Simulation summary

α-cristobalite SiO2(101) with 4.9 single silanols per nm², band of the Si-O stretch of OH bonded to Si (one mode per cell) at the reacting site after the step O-H* + RuCp2 → O-Ru(C5H5)* + CpH, 1.6 nm² cell by rev-vdW-DF2 (remark: the product may have lower forms) → ⟨d⟩ of the stretching bonds 1.641 angstrom